First-principles data

[r²SCAN with HSE06 band edges] Hg1 Mg2 S3 in Fdd2, orthorhombic, Li replacing Hg (Li_{Hg}): FWHM at 300 K of the luminescence from electron capture by a centre of charge 0 = 0.53 eV
[DFT-r2SCAN] RuIn3 in P42/mnm, (100) surface, ending in half a plane of In over RuIn2: directionally averaged tensile surface stress = 0.9 N/m
[DFT-HSE06] calcium fluoride in Fm-3m, cubic, complex formed by O replacing F and La replacing Ca (O_{F}–La_{Ca}) (remark: the host may rearrange around La_Ca–O_F(-2)): metastable (1-/2-) charge transition level above the VBM = 9.19 eV, metastable (1-/2-) charge transition level below the CBM = 0.26 eV
[r²SCAN+rVV10] As2 Bi4 Se3 in P-3m1, trigonal: E_above_hull = 30 meV/atom, cohesive energy = 2.95 eV atom⁻¹, ρ_calc = 8.06 g/cc, heat of formation with spin-orbit effects included = -0.140 eV atom⁻¹
[DFT-r2SCAN] strontium germanate in P21/c, monoclinic, (001) face, terminated by SrO over O, from the bulk band edges: valence band maximum below the vacuum level = 5.63 eV
[DFT-r2SCAN] BeSSe (24.6% Se) in F-43m, cubic, substitutionally disordered alloy: mean first-shell distance R for Be–S pairs = 2.12 Å, mean first-shell distance R for Be–Se pairs = 2.20 Å
[DFT-r2SCAN] AgAsSe in P21, (100) surface, ending in Ag over As: directionally averaged tensile surface stress = -0.7 N/m
[r²SCAN+rVV10 with HSE06 band edges] Al2 Cs3 Sb3 in P21/m, monoclinic, Sb interstitial (Sb_{i}): emission linewidth at 300 K for hole capture by the 0 charge state = 0.27 eV
[DFT-HSE06] Na2 O10 Te2 U1 in C2/m, monoclinic, (001) face, terminated by O over Te, from the bulk band edges: valence band maximum below the vacuum level = 7.55 eV
[DFT-r2SCAN] fcc indium, (110) face, terminated by a half-occupied layer of In over In: directionally averaged tensile surface stress = 0.3 N/m
[DFT-r2SCAN] Er1 Ni1 Si3 in Cmmm, orthorhombic, (131) face, terminated by NiSi3 over 2 Er: directionally averaged tensile surface stress = -0.4 N/m
[r²SCAN+rVV10 with HSE06 band edges] molybdenum trioxide-II in P21/m, monoclinic, Sb replacing Mo (Sb_{Mo}): (0/1-) charge transition level above the VBM = 2.06 eV, (0/1-) charge transition level below the CBM = 1.22 eV
[DFT-HSE06] Ca2 Cr1 N3 in P-1, triclinic, (110) face, terminated by Ca over N, from the bulk band edges: valence band maximum below the vacuum level = 2.48 eV
[DFT-r2SCAN] Ba3 O20 Si4 Te1 Zn6 in C2/m, monoclinic, (010) face, terminated by Zn over 2 O and, on the other side, terminated by Si2O4 over Zn2O2: mean specific surface energy = 1.24 J m-2, height of occupied surface states above the valence-band maximum (VBM) = 0.13 eV, bulk CBM minus lowest unoccupied surface-state energy = 0.26 eV, isotropic part of the mean tensile surface stress = 0.3 N/m
[DFT-HSE06] Al1 H1 S1 in Pnnm, orthorhombic: calculated band gap of the monolayer = 4.94 eV
[DFT-r2SCAN] aluminum nitride, complex formed by the H interstitial and Y replacing Al (H_{i}–Y_{Al}): metastable (1+/0) charge transition level above the VBM = 3.94 eV, metastable (0/1-) charge transition level above the VBM = 1.63 eV